HSE06 on r²SCAN+rVV10 geometries run on unsupported (001) nanosheet comprising 6 cationic layers of t-ZrO₂ (P42/nmc), indices for (a, b, c) = (3.6, 3.6, 5.2) Å, 2 HF(ads) per 26 Å² on each side (remark: this method missed its lab check; it may have no barrier to the lower form; sensitive to the arrangement of H; only metastable; the k-mesh can miss a band edge) finished: ionisation energy from the bulk band edge (mean of both faces) = 8.84 eV
r²SCAN+rVV10 run on Pca2_1 HfO₂ (011) slab in vacuum (8 cation layers), c as the polar axis, uptake of 1 NH₃ per surface in a 37 Å² cell (remark: the same calculation in HSE06 missed its lab check; it may have no barrier to the lower form; sensitive to the arrangement of H; only metastable; the k-mesh can miss a band edge) finished: ionization energy (IE) from the bulk VBM at the face with positive polarization charge = 5.46 eV, ionisation potential from the bulk valence band maximum at the negatively polarised face = 7.87 eV
one-shot HSE06 on r²SCAN+rVV10 orbitals and geometries run on Pca2_1 Hf₀.₅Zr₀.₅O₂ (011) slab in vacuum (8 cation layers), polarized along c, alternating planes of hafnium and zirconium, F⁻ attached to the positive face and fluorine substituted for oxygen on the negative face, 1 of each per 37 Å² (remark: not checked against measurements; the k-mesh can miss a band edge) finished: ionization potential of the positively poled surface = 9.03 eV, ionisation energy I of the surface with negative bound charge = 7.00 eV, depth of the conduction band minimum below the vacuum level of the positive polar face = 3.70 eV, electron affinity E_vac − E_C on the side with negative bound polarization charge = 1.67 eV, theoretical band-gap energy (counting any surface states) = 5.33 eV
r²SCAN+rVV10 run on a free-standing (11-20) film of 6 cation layers cut from α (corundum, R-3c) Al2O3, indexed on a 4.8 × 4.8 × 13.0 Å cell, at +2% biaxial strain, bare (remark: not checked against measurements; the k-mesh can miss a band edge) finished: mean ionization potential (IP) of the top and bottom surfaces = 7.17 eV, electron affinity averaged over both surfaces = 3.23 eV, theoretical band-gap energy (counting any surface states) = 3.94 eV
one-shot HSE06 on r²SCAN+rVV10 orbitals and geometries run on β-Ga₂O₃ film (C2/m phase, (001) orientation, free-standing, 6 cation layers), pristine surface, indexed using lattice parameters 12.2, 3.0 and 5.8 Å (remark: this method missed its lab check; the k-mesh can miss a band edge) finished: ionisation energy from the bulk band edge (mean of both faces) = 10.52 eV
one-shot HSE06 on r²SCAN+rVV10 orbitals and geometries run on 12-cation-layer unsupported (110) slab of anatase TiO₂ (space group I41/amd), clean slab (remark: not checked against measurements; the k-mesh can miss a band edge) finished: mean ionization potential (IP) of the top and bottom surfaces = 7.97 eV